Computed values

[DFT (r2SCAN)] Ba6Ca2ZnSe3O18 (P-3m1), (01-11) surface (remark: may be polar): surface energy = 1.10 J/m²